IrNiSi2Ti2 in Pmn2_1, #31, +3% biaxial strain parallel to (100), zero out-of-plane strain | LDA | density of electronic states g(E) within roughly 0.4 eV on either side of the Fermi level 0.698 states/eV per atom
As3Sb5 in Cm, #8 | PET-MAD-S 1.6 (machine-learned potential) (remark: doubtful: it relaxed to a cell whose proportions differ from the given one's by over 8%) | isotropic shear modulus μ (Hill approximation) 14.38 GPa | E_Hill 35.91 GPa